Simulation summary

* (0001) alpha-quartz SiO2 surface (P3221, No. 154), 18.4 Å thick layer: PBE+D3 (remark: doubtful: it includes the strain energy of another functional's geometry) surface energy 2.31 J m-2; vs lab value: SiO2 (quartz, P3121): mean surface energy 0.78 J/m² (powder)